DFT results

## zinc-blende InAs, P on the As site (P_As), uncharged defects, concentration 1×10^20 cm^-3
PBEsol (partly with r²SCAN force constants) + T-matrix and Boltzmann transport results
remark: the same calculation in r2SCAN missed its lab check; the host's gap nearly or wholly closes in this functional
average defect scattering rate of 0.5 THz phonons from mass contrast alone: 0.011 ns⁻¹
average defect scattering rate of 1 THz phonons from mass contrast alone: 0.27 ns⁻¹
average defect scattering rate of 1.5 THz phonons from mass contrast alone: 4.2 ns⁻¹
average defect scattering rate of 2 THz phonons from mass contrast alone: 4.3 ns⁻¹

## an intermediate of the gas-phase ligand exchange B(CH3)3 + AlH3 → BH(CH3)2 + AlH2(CH3), singlet, with both the old and the new bonds
ωB97X-D3(BJ) results
r_B–C (bond cleaved in the reaction): 1.73 Å
Mayer bond index of the B-C bond that the reaction cleaves: 0.80
r_Al–H (bond cleaved in the reaction): 1.69 Å
Mayer bond index of the Al-H bond that the reaction cleaves: 0.49
B–H separation for the bond created by the reaction: 1.33 Å
B–H Mayer BO (bond made in the reaction): 0.44